oxygen vacancy near the a-Al₂O₃/a-In₃GaZn₂O₈ interface, 0.6 Å into the amorphous In3GaZn2O8 from interface 2, total charge 0, reaction: the O vacancy + H2 → 2 H on its cations by RPBE (remark: one path at one site in one model; more than one step, with one saddle converged; a lower spin state wasn't relaxed; not checked against measurements) → barrier for the forward reaction 0.52 eV
SiO2 on Si0.75Ge0.25(001) strained to Si, Si dangling bond (backed by two Si and one Ge, a model of the Pb1 centre) near the interface, 1.0 Å into the Si0.75Ge0.25 from interface 1, total charge 0, reaction: Si• + HCl → Si-Cl + H by r2SCAN+rVV10 (remark: one path at one site in one model; a route with other bond changes is lower; not checked against measurements) → barrier for the forward reaction 1.59 eV, reverse barrier 0.28 eV
Si dangling bond (three C back bonds) near the interface of SiO₂ with the polar faces of 4H-SiC, 0.8 Å into the 4H-SiC from interface 1, the Si face, (0001), of 4H-SiC against SiO2, total charge 0, reaction: Si• + HCl → Si-Cl + H by HSE06 (remark: one path at one site in one model; the released atom ends up bonded, not free; an end point may not be fully relaxed; the reactants have a lower arrangement; not checked against measurements) → barrier for the forward reaction 1.47 eV, reaction energy -0.95 eV
near-interface N dangling bond back-bonded to two Si for Si₃N₄ on polar GaN faces, 1.8 Å into the amorphous Si3N4 from interface 2, the N face, (000-1), of GaN against Si3N4, total charge +1, reaction: among the atoms of N-H + H on an anion, a step that breaks N-H, N-Si and N-H and forms N-H, N-Si and N-H by HISS (remark: one path at one site in one model; a more direct path may be much lower; more than one step, with one saddle converged; not checked against measurements) → barrier for the forward reaction 2.03 eV, reverse barrier 2.81 eV
dangling bond on a Si atom with two Si-Ge bonds and one Si-Si bond near the interface of a HfO₂/SiO₂ gate stack on Si₀.₇₅Ge₀.₂₅(001) pseudomorphically strained to Si, 0.6 Å into the Si0.75Ge0.25 from interface 4, the lower (001) face of Si0.75Ge0.25 against SiO2, total charge 0, reaction: Si-H → H in one of that atom's back bonds by HISS (remark: one path at one site in one model; the same calculation in HSE06 missed its lab check) → barrier for the forward reaction 1.73 eV, reverse barrier 0.27 eV, reaction energy 1.46 eV
regular Al-O bond near the interface between a-Al₂O₃ and the bixbyite-structure In₂O₃(001) beneath it, 0.4 Å into the amorphous Al2O3 from interface 1, total charge 0, reaction: Al-O + H2O → Al-OH + H-O by r2SCAN+rVV10 (remark: one path at one site in one model; the bonds that change differ from those named; not checked against measurements) → barrier for the forward reaction 1.24 eV, reverse barrier 0.95 eV, reaction energy 0.29 eV
N3≡Ga• dangling bond near the SiO₂/GaN(11̄00) interface, 0.7 Å into the GaN from interface 2, total charge 0, reaction: Ga• + H2 → Ga-H + H by RPBE (remark: one path at one site in one model; a doubtful saddle; no saddle lies above both ends; not checked against measurements) → barrier for the forward reaction 1.47 eV
As dangling bond (back-bonded to two Ga) near the Al₂O₃/As-terminated GaAs(001) interface, 0.7 Å into the GaAs from interface 1, the upper As-terminated (001) face of GaAs against Al2O3, total charge 0, reaction: among the atoms of As• + HF, a step that breaks As-As, O-Al and F-H and forms As-H, As-As and Al-F by RPBE (remark: one path at one site in one model; a more direct path may be much lower; may include a change elsewhere in the stack; the start was held apart, and is no minimum; not checked against measurements) → barrier for the forward reaction 0.24 eV